Compound; Symmetry; Theory; Remark; E_f [eV/atom]
GaAl2NP2; Imm2; LDA; doubtful: it includes the strain energy of another functional's geometry; -0.70
Ga5Al3Sb3As5; P3m1; PET-OMAD-S (machine-learned potential); -; -0.23